amorphous SiO2 with an amorphous Al2O3 overlayer, Al atom (bonded to 3 O at 1.79 to 1.89 Å and 1 Al at 2.73 Å; 1.5 Å from the defect's centre; 2.1 Å into the amorphous Al2O3 from the interface) at an O vacancy (charge 0; 2.6 Å into the amorphous Al2O3 from the interface) in a stack | HSE06 ΔSCF (remark: atoms' shifts narrowly missed their lab check; one small model of the interface; the frozen core made Al's shifts 12% off in test molecules) | Al 2p core-electron binding energy shift (ΔCEBE), zeroed at the interior average of the amorphous Al2O3 film without the defect: -0.92 eV